Computed values

sodium cyanide in R3m was studied in r2SCAN (remark: doubtful), where its orientationally averaged effective hole mass (harmonic average) equals 5.364 mₑ.
Within HSE06, PdGeS in Pca2_1 (+1.5% biaxial strain parallel to (010), zero out-of-plane strain) is found to have a computed lowest direct bandgap of 0.806 eV, a median photon energy hν for optical transitions of 2.829 eV, a strain energy E_s of 6.791 meV/atom and an average in-plane normal stress (+ tensile, − compressive) of 4.194 GPa.
CoAg4Cu3 in P3m1 (+1.5% biaxial strain parallel to (10-10), zero out-of-plane strain) was studied in EAM (force field), where its strain energy E_s equals 5.207 meV/atom and its average in-plane normal stress (+ tensile, − compressive) equals 3.641 GPa.
La2PbI2 in R-3m ((001)-plane biaxial strain: -0.5%) was studied in r2SCAN+D3(BJ) (remark: doubtful), where its CBM effective mass equals 0.40 mₑ.